Calculated properties

Li$_{8}$PbCd$_{4}$Sn$_{3}$Te$_{16}$ (P-4m2, #115) by r2SCAN+rVV10 -> bulk modulus B$_{0}$ 29 GPa
SiH$_{2}$S (Amm2, #38) by r2SCAN+rVV10 -> net spin moment 0.00 μ_B/atom
Ag$_{2}$HgGeTeS$_{3}$ (Cm, #8), neutral Te monovacancy by r2SCAN+rVV10 -> vacancy-induced Δμ$_{tot}$ 0.00 Bohr magnetons
VZn (Cmme, #67) by DFT-r2SCAN -> bulk modulus B$_{0}$ 145 GPa